Computed values

V_O with H and F added, near the amorphous Al2O3/amorphous SiO2 interface, depth in a-Al2O3 = 0.6 Å, relative to interface 1 by r2SCAN meta-GGA (remark: one site in one model; not checked against measurements) → passivation reaction energy (negative if exothermic) exchanging atoms with H2 molecules and F2 molecules, Fermi level at mid-gap of amorphous Al2O3 -4.85 eV, passivation reaction energy (negative if exothermic) from HF, Fermi level at mid-gap of amorphous Al2O3 -2.03 eV
O vacancy with added H and F near the interface of SiO2 on the polar faces of 4H-SiC, 0.9 Å into the amorphous SiO2 from interface 1, the Si face (0001) of 4H-SiC against SiO2 by HSE06 hybrid DFT (remark: one site in one model; its depth differs with its charge; not checked against measurements) → passivation reaction energy (negative if exothermic) exchanging atoms with H2 molecules and F2 molecules (Fermi level at mid-gap of 4H-SiC) -3.77 eV, passivation reaction energy (negative if exothermic) from HF (Fermi level at mid-gap of 4H-SiC) -0.86 eV